{"compound": "SiH3(NMe2) adsorbed on amorphous SiO2 with 4.1 F per nm²", "system": "coverage 0.69 per nm², intact", "method": "ωB97M-V//r²SCAN+rVV10", "remark": "not checked against measurements; one small patch, and a learned potential made the glass; the surface is metastable, as it has a lower form", "E_ads (negative for stable adsorption) [eV]": -0.60}
{"compound": "monoclinic ZrO2 of space group P21/c doped with Sc at a 12.5% cation-site fraction and F at a 6.25% anion-site fraction", "system": "stress-free, one quasi-random Zr28Sc4O60F4 cell", "method": "DFT-LDA", "remark": "not checked against measurements", "mean electronic dielectric constant": 5.09}
{"compound": "the gas-phase dissociative ionization e⁻ + Ru(C4H6)(CO) → Ru(CO)⁺ + 1,3-C4H6 + 2 e⁻", "system": "ligand: butadiene", "method": "PBE0-D3(BJ)//ωB97X-D3(BJ)", "remark": "not checked against measurements", "0 K thermochemical threshold energy [eV]": 10.17}
{"compound": "monoclinic ZrO2", "space_group": "No. 14", "system": "vacancy–H complex (V_O–H_i), charge -2, spin 1/2, on the O site with 4 Zr at a mean 2.21 Å, about C1 symmetry, nucleus: Zr with 1 H at 2.07 Å and 6 O at 2.07 to 2.31 Å, 3.27 Å from the atom with the most spin", "method": "hybrid DFT (HSE06)", "net spin within the atom's Voronoi cell [electrons]": 0.096, "N_s↑ − N_s↓ in the atom's PAW sphere [electrons]": 0.006, "atomic p spin population ρ_p (PAW sphere) [electrons]": 0.001, "N_d↑ − N_d↓ in the atom's PAW sphere [electrons]": 0.054}
{"compound": "InGaZnO4 quenched into the amorphous state at 270 K ps⁻¹", "system": "Ga atom (bonded to 4 O; 3.54 Å from the defect) at an O vacancy (charge +2; the missing O was bonded to 2 In and 1 Ga; nearest metals Ga at 1.9 Å, In at 2.4 Å, In at 2.6 Å, Ga at 3.5 Å and Ga at 3.5 Å)", "method": "LAK on r²SCAN geometries", "remark": "such values missed their lab check; a learned potential made the glass", "⁷¹Ga C_Q [MHz]": 12.5}
{"compound": "Ge (Fd-3m) with B on 1.85% of the Ge sites (8.1×10²⁰ cm⁻³)", "system": "periodic array of neutral dopants, at the undoped r2SCAN lattice, no spin-orbit coupling, conduction band edge taken at L", "method": "HSE06 on r²SCAN geometries", "remark": "this method missed its lab check; the band edge that is followed isn't the host's outermost in this method", "calculated doping-induced band gap change between the host-like band edges [eV]": -0.063}
{"compound": "amorphous InGaZnO_x (In/Ga/Zn molar ratio 1/3/2)", "system": "Zn atom (bonded to 4 O; 3.75 Å from the defect) at an O vacancy (charge +2; the missing O was bonded to 3 Ga; nearest metals Ga at 2.3 Å, Ga at 2.6 Å, Ga at 2.8 Å, Ga at 2.8 Å and Zn at 2.9 Å)", "method": "DFT (r2SCAN)", "remark": "such values missed their lab check; a learned potential made the glass", "⁶⁷Zn NMR quadrupolar coupling parameter C_Q [MHz]": 16.6, "quadrupolar asymmetry parameter η_Q": 0.11}
{"compound": "amorphous HfO2 with 6.7×10¹⁴ OH/cm²", "system": "reaction EtI → I* + C2H5* (EtI = iodoethane), 1.19 nm² cell, gas at 10 Pa", "method": "transition-state theory on rev-vdW-DF2//r²SCAN+rVV10", "remark": "this method missed its lab check on sticking probabilities; one patch of a glass that a learned potential made; with estimated vibrations", "Arrhenius parameter E_a for the rate constant from the adsorbed state at 250 °C [eV]": 1.10, "log10 of the first-order rate constant for reaction of the adsorbed species, in s⁻¹, at 250 °C": 2.3, "common logarithm of the rate coefficient for the reverse process (per second) at 250 °C": -1.8, "log10 of the site-normalised forward rate (s⁻¹) at 250 °C, reverse step neglected": -3.9}